Computed values

r²SCAN+U, by a search for non-collinear orders gives β-bismuth ferrite a M_tot (noncollinear) of 0.00 μB per formula unit.
r²SCAN+U, by a search for non-collinear orders gives angelellite (Fe4O3(AsO4)2) (space group P-1) a M_tot (noncollinear) of 0.00 μB per formula unit.
r²SCAN, by a search for non-collinear orders gives D022 Pt3V a M_tot (noncollinear) of 0.00 μB per formula unit.
r²SCAN+U, by a search for non-collinear orders gives beta-iron(II) molybdate (space group C2/m, no. 12) a M_tot (noncollinear) of 0.00 μB per formula unit.